Simulation summary

SevenNet-0 (machine-learned potential) predicts that beta-quartz silicon(IV) oxide (+1.2% equibiaxial strain in (10-10)) has an energy relative to the unstrained structure of 2.582 meV/atom and a mean in-plane normal stress in the tension-positive convention of 2.459 GPa.
SevenNet-0 (machine-learned potential) predicts that a sheet of MoO2 (+2% biaxial strain in its plane) has an energy relative to the unstrained structure of 4.695 meV/atom and an average in-plane stress (tensile positive) of 1.253 N/m.
rev-vdW-DF2 predicts that Br1 Cl1 H2 Sr2 in #99 (+6.75% shear deformation between [110] and [001]) has an energy relative to the unstrained structure of 7.633 meV/atom and a shear stress of 1.773 GPa.
EAM (force field) gives hcp Ni in P63/mmc (-1.5% biaxial strain in the (0001) plane) an energy relative to the unstrained structure of 6.440 meV/atom and a mean in-plane normal stress in the tension-positive convention of -6.586 GPa.
PET-OMAD-S+D3(BJ) (machine-learned potential) gives Cd1 I1 Mg1 P1 in #156 (-0.5% equibiaxial strain in (0001)) an energy relative to the unstrained structure of 0.489 meV/atom and a mean in-plane normal stress in the tension-positive convention of -0.550 GPa.
PET-OMAD-S (machine-learned potential) predicts that ordered PtGe0.25Si0.75 in #36 (+1% biaxial (001) strain at constant perpendicular cell length) has an energy relative to the unstrained structure of 3.589 meV/atom and a mean in-plane normal stress in the tension-positive convention of 3.668 GPa.
PET-OMat-S (machine-learned potential) gives an isolated sheet of Mo1 Re1 S3 Se1 (uniaxial ε = +1.5% along the shortest lattice translation) an energy relative to the unstrained structure of 1.851 meV/atom and a σ2D (uniaxial, tensile positive) of 1.288 N/m.
WC predicts that Mg1 Na2 Sn1 in #194 (+2% [0001] uniaxial strain, lateral dimensions fixed) has an energy relative to the unstrained structure of 1.326 meV/atom and a uniaxial stress (+ tensile, − compressive) of 0.705 GPa.
PET-OMat-S (machine-learned potential) gives ordered Sc0.6In0.2Al0.2N in #44 (-1.5% equibiaxial strain in (001)) an energy relative to the unstrained structure of 6.905 meV/atom and a mean in-plane normal stress in the tension-positive convention of -6.736 GPa.
SevenNet-0+D3(BJ) (machine-learned potential) gives cadmoselite (cadmium(II) selenide) (+0.75% equibiaxial strain in (0001)) an energy relative to the unstrained structure of 0.730 meV/atom and a mean in-plane normal stress in the tension-positive convention of 0.534 GPa.
PBEsol predicts that Mo1 N4 Nb2 Zr1 in #164 (+2% equibiaxial strain in (11-20)) (remark: doubtful) has an energy relative to the unstrained structure of 16.44 meV/atom.
MACE-MPA-0 (machine-learned potential) predicts that SrCeO3 (strontium cerium oxide) in #156 (-1% equibiaxial strain in (0001)) has an energy relative to the unstrained structure of 1.886 meV/atom and a mean in-plane normal stress in the tension-positive convention of -1.942 GPa.
PBEsol gives Sb2 Sn3 in #224 (+2% biaxial (001) strain at constant perpendicular cell length) an energy relative to the unstrained structure of 6.781 meV/atom and a mean in-plane normal stress in the tension-positive convention of 1.533 GPa.
PET-MAD-S 1.6 (machine-learned potential) gives N6 Nb5 in #193 (-1.5% equibiaxial strain in (10-10)) an energy relative to the unstrained structure of 8.062 meV/atom and a mean in-plane normal stress in the tension-positive convention of -7.928 GPa.
MACE-MPA-0 (machine-learned potential) gives ordered Hf0.5Zr0.5O2 in #7 (-1% equibiaxial strain in (100)) an energy relative to the unstrained structure of 2.917 meV/atom and a mean in-plane normal stress in the tension-positive convention of -3.935 GPa.
SevenNet-0 (machine-learned potential) gives SrPbGe2O6 in P4/mmm (+1.5% uniaxial strain along [001]) an energy relative to the unstrained structure of 1.397 meV/atom and a uniaxial stress (+ tensile, − compressive) of 2.526 GPa.
PBEsol gives Cd2HgF6 in P-3m1 (+3% biaxial strain in the (0001) plane) an energy relative to the unstrained structure of 5.727 meV/atom and a mean in-plane normal stress in the tension-positive convention of 2.336 GPa.
PBEsol gives CsSnBrI2 perovskite in #123 (+1.5% equibiaxial strain in (001)) (remark: doubtful) an energy relative to the unstrained structure of 2.805 meV/atom.
SevenNet-l3i5+D3(BJ) (machine-learned potential) gives ordered WS1.5Te0.5 in #156 (-3.6% [1-100] uniaxial strain, lateral dimensions fixed) an energy relative to the unstrained structure of 12.43 meV/atom and a uniaxial stress (+ tensile, − compressive) of -6.021 GPa.
SevenNet-0 (machine-learned potential) predicts that H-phase Ti2AlN (+1% equibiaxial strain in (10-10)) has an energy relative to the unstrained structure of 1.784 meV/atom and a mean in-plane normal stress in the tension-positive convention of 2.132 GPa.
SevenNet-l3i5+D3(BJ) (machine-learned potential) gives MgCdZn4O6 in Cm (-0.8% uniaxial strain along [010]) an energy relative to the unstrained structure of 0.249 meV/atom and a uniaxial stress (+ tensile, − compressive) of -0.783 GPa.
PBEsol gives Ge1 N4 Si2 in #11 (-3.6% equibiaxial strain in (001)) (remark: doubtful) an energy relative to the unstrained structure of 40.58 meV/atom.
r2SCAN gives Cd3 S1 Te2 in #119 (+2% equibiaxial strain in (100)) an energy relative to the unstrained structure of 5.228 meV/atom and a mean in-plane normal stress in the tension-positive convention of 1.433 GPa.
PBEsol gives zinc-blende aluminium arsenide in #216 (-3% equibiaxial strain in (001)) an energy relative to the unstrained structure of 14.78 meV/atom and a mean in-plane normal stress in the tension-positive convention of -3.552 GPa.